{"formula": "PtGeSb", "sg": "P21/c", "xc": "DFT-PBEsol", "shortest distance between two atoms [Å]": 2.480}
{"formula": "monoclinic In3Ga3Al2N8", "sg": "Pm", "xc": "hybrid DFT (HSE06)", "theoretical widest gap near the Fermi level [eV]": 2.244, "theoretical gap between filled and empty levels [eV]": 2.244}
{"formula": "Nb2WMo", "sg": "P4/mmm", "case": "neutral Nb-on-W antisite, 32-atom cell, from the pure elements", "xc": "DFT (r2SCAN)", "defect formation energy [eV]": 0.1}
{"formula": "monoclinic Lu2ScAlO6", "sg": "C2/m", "case": "Y_Sc defect, site fraction 1/4", "xc": "hybrid DFT (HSE06)", "theoretical widest gap near the Fermi level [eV]": 5.373, "theoretical gap between filled and empty levels [eV]": 5.373}
{"formula": "ScCu4P2", "sg": "P42/mnm", "case": "neutral Cu-on-Sc antisite, 28-atom cell, from the pure elements", "xc": "r2SCAN+D3(BJ)-ATM", "remark": "doubtful: it includes the strain energy of another functional's geometry", "defect formation energy [eV]": 3.8}
{"formula": "Mg3CdTe4", "sg": "Pm-3m", "xc": "PET-OMat-S (machine-learned potential)", "bulk modulus [GPa]": 45}
{"formula": "rhombohedral PtAu3", "sg": "R-3m", "case": "(11-20) face, 8.5 Å thin film", "xc": "hybrid DFT (HSE06)", "work function [eV]": 4.9}
{"formula": "MgPt2Si2", "sg": "C2/m", "case": "(010) surface, 3.4 Å film", "xc": "DFT-PBEsol", "work function [eV]": 4.7}
{"formula": "tetragonal CsAlTe2", "sg": "I4/mcm", "case": "Ge_Al defect, site fraction 1/8", "xc": "DFT-PBEsol", "remark": "doubtful: the moment doesn't fit the electron count, so bands are partly filled on this k-mesh", "net spin moment of the cell [μB]": 0.782, "largest spin moment on one atom [μB]": 0.097}
{"formula": "trigonal In3As2Sb", "sg": "P-3m1", "case": "Sb_As (q = 0) defect, supercell of 24 atoms", "xc": "DFT (r2SCAN)", "density of states within about 0.4 eV of the Fermi level [states/eV per atom]": 0.458}
{"formula": "tetragonal ScHf2Ga9", "sg": "P4/mmm", "case": "Sc_i (q = 0) defect, supercell of 48 atoms", "xc": "hybrid DFT (HSE06)", "density of states within about 0.4 eV of the Fermi level [states/eV per atom]": 0.303}
{"formula": "trigonal CsMnVCl6", "sg": "P312", "case": "O_i (q = 0) defect, supercell of 27 atoms", "xc": "DFT (r2SCAN)", "spin polarisation near the Fermi level [%]": 92.73, "largest spin moment on one atom [μB]": 4.519}